Computed values

crystal  symmetry  system  method  remark  result
Ti3TaC2N2  R-3m  neutral H interstitial, 32-atom cell, from the pure elements  HSE  doubtful: it includes the strain energy of another functional's geometry  formation energy E_f 1.79 eV
L12 TiPt3  Pm-3m  Sn substituting for Pt (Sn_Pt), 1 in 24  r²SCAN  -  energy of substitution 2.12 eV